| Formula | System | Theory | Remark | Average phonon-defect scattering rate at 2 THz due to force-constant changes only [ns⁻¹] | Average phonon-defect scattering rate at 3 THz due to force-constant changes only [ns⁻¹] | Average phonon-defect scattering rate at 4 THz due to force-constant changes only [ns⁻¹] | Average phonon-defect scattering rate at 6 THz due to force-constant changes only [ns⁻¹] | Average phonon-defect scattering rate at 8 THz due to force-constant changes only [ns⁻¹] | Average phonon-defect scattering rate at 12 THz due to force-constant changes only [ns⁻¹] |
|---|---|---|---|---|---|---|---|---|---|
| 3C-carborundum | H at the C position, neutral, off-center H, 1 unpaired electron, defect concentration 1×10²⁰ cm⁻³ | PBEsol (partly with r²SCAN force constants) + T-matrix and Boltzmann transport | the same calculation in r2SCAN missed its lab check; leaves out scattering by the defect's spin or reorientation; from a small supercell, whose images affect the defect strongly | 1.1 | 9.9 | 150 | 200 | 180 | 130 |